First-principles data

| Crystal | Symmetry | Functional | Remark | K_0 [GPa] |
|---|---|---|---|---|
| Gd3ScO | Pm-3m | AM05+U | not the ground state | 68 |
| ScRhCuZn | F-43m | HSE06 hybrid DFT | - | 126 |
| TaNbMo2 | F-43m | SevenNet-l3i5 (machine-learned potential) | - | 228 |
| Mg3In2O6 | R3m | SevenNet-l3i5 (machine-learned potential) | - | 115 |
| K3F2Br | Immm | DFT (PBEsol) | - | 22 |
| Ga3AlSb2As2 | Fmm2 | DFT (PBEsol) | - | 59 |
| SrCaAuAg | F-43m | DFT (PBEsol) | - | 44 |
| LaRhH6 | R-3m | r2SCAN meta-GGA | - | 71 |
| Sc2SnSb | R-3m | DFT-LDA | - | 73 |
| InAl2P2N | I-4m2 | PET-OMat-S (machine-learned potential) | - | 92 |
| Y4CuZn | P4/mmm | HSE06 hybrid DFT | - | 53 |
| MgCdZn3S5 | R3m | DFT (PBEsol) | - | 69 |
| Ta5W3N8 | C2/m | HSE06 hybrid DFT | - | 385 |
| Hg2SeS | Cmmm | Stillinger-Weber (force field) | - | 57 |
| Sr2Au2PAs | P-6m2 | PET-OMat-S (machine-learned potential) | - | 59 |
| Mg2Cu6C | Fm-3m | PET-MAD-S 1.6 (machine-learned potential) | - | 118 |
| CaLa2HfO6 | R3 | DFT (PBEsol) | - | 114 |
| MgCd3S3Se | Pm | PET-MAD-S 1.6 (machine-learned potential) | - | 57 |
| TiPdAl5 | P4/mmm | DFT (PBEsol) | - | 115 |
| Hf3Ni | P4/mmm | DFT (PBEsol) | - | 132 |
| InAlSn2 | P4/mmm | DFT (PBEsol) | - | 51 |
| CaLaPdZn2 | Imm2 | SevenNet-l3i5 (machine-learned potential) | - | 53 |
| CsAcF4 | P4/mmm | SevenNet-l3i5 (machine-learned potential) | - | 45 |
| RbGeP | R3m | DFT (PBEsol) | - | 38 |